Computed values

r²SCAN predicts that a Zn atom (bonded to 5 O; 3.96 Å from the defect) at an O vacancy (charge +2; the missing O was bonded to 1 In, 2 Ga and 1 Zn; nearest metals Ga at 2.1 Å, Ga at 2.2 Å, In at 2.5 Å, Zn at 2.8 Å and Ga at 3.7 Å) in low-density a-InGaZnO<sub>4</sub> (ρ = 5.53 g/cm³) (remark: such values missed their lab check; a learned potential made the glass) has an electric quadrupole interaction constant C_Q(⁶⁷Zn) of 34.4 MHz and an asymmetry parameter of the nuclear quadrupole interaction of 0.79.